{"compound": "Al(CH3CH(CH2)CH3)(iPr-amd) adsorbed on Al/Cu-terminated η2-CuAl(001) (axes b < c < a)", "system": "iPr-amd: N,N'-diisopropylacetamidinate", "method": "r2SCAN+rVV10//rev-vdW-DF2", "remark": "the same calculation in rev-vdW-DF2 missed its lab check", "E_form using solid Al and CH4, NH3 and H2 gases as references [eV]": 7.45}